Task: estimate the r2SCAN + SOC result for positive charge carriers (holes) in 2H-molybdenum(IV) selenide (remark: The undoped crystal's own electrons and holes change the coefficient by 10 μV/K or more up to 10¹⁸ per cm³ at 900 K, and the second set's often at heavier doping and lower temperature too. Those values hang on the gap, and on giving electrons and holes the same relaxation time. r2SCAN usually makes a gap too narrow. HSE06 gives these bands a gap of 1.37 eV).
Answer: S at carrier concentration 1e+18 cm⁻³ and T = 900 K 418 μV K⁻¹, S at carrier concentration 1e+19 cm⁻³ and T = 900 K 444 μV K⁻¹, S at carrier concentration 1e+20 cm⁻³ and T = 900 K 257 μV K⁻¹ and S at carrier concentration 1e+21 cm⁻³ and T = 900 K 119 μV K⁻¹